## Ti2WCo in Cmmm
vdW-DF2 results
volume: 15 Å³/atom

## Li12TaBi3O16 in R3m
MACE-MPA-0 (machine-learned potential) results
transverse speed of sound in a polycrystal: 2.931 km/s
elastic Debye temperature: 442.8 K